We ran r2SCAN+rVV10 on cubic TiN(100) on top of SiC(110) [F-43m] and found that its minimum atom–atom distance between film and substrate is 1.90 Å and its interface dipole is -2.14 eV.
When Cmce Ga(100) on P-3m1 CaI2(0001) is calculated with r2SCAN+rVV10, the minimum atom–atom distance between film and substrate is 4.07 Å and the interface dipole is 0.196 eV.
When tetragonal ZrO2(001) on top of cubic Bi4Si3O12(100), fit 2 is calculated with r2SCAN+rVV10, the minimum atom–atom distance between film and substrate is 1.86 Å.
We ran r2SCAN+rVV10 on cubic HoRh(110) on top of 4H SiC(10-10) and found that its minimum atom–atom distance between film and substrate is 2.26 Å and its interface dipole is -1.21 eV.
When hexagonal WC(10-10) on top of cubic ZnS(110) is calculated with r2SCAN+rVV10, the minimum atom–atom distance between film and substrate is 1.83 Å and the interface dipole is 1.05 eV.
When cubic RuAl(100) on top of orthorhombic AlGaN2(010) [wurtzite (10-10)] is calculated with r2SCAN+rVV10, the minimum atom–atom distance between film and substrate is 2.04 Å and the interface dipole is -0.181 eV.
We ran r2SCAN+rVV10 on hexagonal Ru(10-10) on top of tetragonal PbClF(001) and found that its minimum atom–atom distance between film and substrate is 2.40 Å and its interface dipole is 0.292 eV.
When monoclinic Ni3Sn4(001) on top of cubic BaZrO3(100), fit 2 is calculated with r2SCAN+rVV10, the minimum atom–atom distance between film and substrate is 2.01 Å and the interface dipole is 1.42 eV.
When tetragonal Nb3Si2(100) on top of hexagonal AlN(10-10) is calculated with r2SCAN+rVV10, the minimum atom–atom distance between film and substrate is 1.94 Å and the interface dipole is -0.197 eV.
When cubic SrPd2(100) on top of cubic LiBr(100) is calculated with r2SCAN+rVV10, the minimum atom–atom distance between film and substrate is 2.76 Å and the interface dipole is 0.618 eV.
We ran r2SCAN+rVV10 on hexagonal TaSi2(10-10) on top of cubic ScF3(110) and found that its minimum atom–atom distance between film and substrate is 1.79 Å and its interface dipole is -2.02 eV.
We ran r2SCAN+rVV10 on Fm-3m Th(111) on P6322 CaTa4O11(11-20) and found that its minimum atom–atom distance between film and substrate is 2.23 Å and its interface dipole is -0.809 eV.